| Compound | Symmetry | Case | measured | Functional | Result |
|---|---|---|---|---|---|
| Ba-Pt-Be compound BaPt₂Be₂ | I4/mmm, #139 | - | - | DFT-PBE | density 9.78 g cm⁻³; formation energy ΔEcp relative to the most competing phases 140 meV/atom; E_coh 4.62 eV atom⁻¹; density of states at the Fermi energy 0.40 per eV per atom |
| L12 Fe3Ni | Pm-3m | - | - | DFT-r2SCAN | density 8.06 g cm⁻³; formation energy ΔEcp relative to the most competing phases 85 meV/atom; E_coh 4.64 eV atom⁻¹; density of states at the Fermi energy 0.97 per eV per atom |
| Rb₂Mn₃Te₄ (rubidium manganese telluride) | Ibam, #72 | - | - | r²SCAN+rVV10 | density 4.76 g cm⁻³; formation energy ΔEcp relative to the most competing phases -62 meV/atom; E_coh 3.36 eV atom⁻¹ |
| Li-Co compound LiCo₂ | Fd-3m, #227 | - | - | DFT-PBE | density 5.48 g cm⁻³; E_coh 3.72 eV atom⁻¹; density of states at the Fermi energy 0.83 per eV per atom |
| SiP₂O₇ | P6₃/m, #176 | - | SiP2O7 (AIII, monoclinic, P21/c): density 3.046 g/cm³ (single crystal, X-ray density, X-ray diffraction) | DFT-r2SCAN | density 2.89 g cm⁻³; formation energy ΔEcp relative to the most competing phases 6 meV/atom; E_coh 5.63 eV atom⁻¹ |
| CaC₂-II | C2/c, #15 | - | density 2.17 g/cm³ (II, X-ray density) | DFT-r2SCAN | density 2.21 g cm⁻³; formation energy ΔEcp relative to the most competing phases -28 meV/atom; E_coh 5.91 eV atom⁻¹ |
| K-Pd-Pt compound K₆PdPt₂ | Immm, #71 | non-spin-polarized | - | DFT-PBE | density 3.51 g cm⁻³; E_coh 2.19 eV atom⁻¹ |
| MnRh₃C (manganese rhodium carbide) | Pm-3m, #221 | - | - | DFT-r2SCAN | density 9.55 g cm⁻³; E_coh 5.56 eV atom⁻¹; density of states at the Fermi energy 0.402 per eV per atom |
| Ti2NbGa | I4/mmm | - | - | DFT-r2SCAN | density 6.49 g cm⁻³; E_coh 4.93 eV atom⁻¹; density of states at the Fermi energy 0.842 per eV per atom |
| KSnAs (potassium tin arsenide) | P6₃mc, #186 | - | - | optB86b-vdW | density 4.07 g cm⁻³; formation energy ΔEcp relative to the most competing phases 22 meV/atom |
| La₂Rh₃Ge₅ (lanthanum rhodium germanide) | Ibam, #72 | - | - | DFT-r2SCAN | density 8.37 g cm⁻³; formation energy ΔEcp relative to the most competing phases -6 meV/atom; E_coh 5.25 eV atom⁻¹; density of states at the Fermi energy 0.47 per eV per atom |
| AcPtSi (actinium platinum silicide) | I4₁md, #109 | - | - | DFT-r2SCAN | density 10.47 g cm⁻³; formation energy ΔEcp relative to the most competing phases -60 meV/atom; E_coh 5.80 eV atom⁻¹; density of states at the Fermi energy 0.61 per eV per atom |